Computed values

- monoclinic HfO2 [P21/c], C on O's site next to Ta on Hf's site, charge 0, spin 1/2, on the O site with 4 Hf at a mean 2.20 Å, about C1 symmetry, nucleus: Ta with 6 O at 1.96 to 2.26 Å and 1 C at 2.03 Å, part of the defect, 2.03 Å from the atom with the most spin: PBEsol on HSE06 geometries (remark: this charge is never the stable one) net spin on the atom (in its Voronoi cell) -0.001 electrons